Formula; Method; Remark; Atomic adsorption energy with respect to the isolated atom (negative means binding) [eV]
a single Mn adatom on TiN(111), with a full layer of O in the places of the next N; RPBE; "the same calculation in r2SCAN+rVV10 missed its lab check on metal adatoms; an idealized termination"; -2.075
single Cu adatom on the Al(111) surface alloy with 25 at.% Bi in the outermost layer; RPBE; "the same calculation in r2SCAN+rVV10 missed its lab check on metal adatoms; a lower site may have been missed; the adatom is metastable, as it's lower once it enters or rearranges the surface; the adatom is partly embedded, or the surface buckles under it; the added element's arrangement is assumed"; -2.605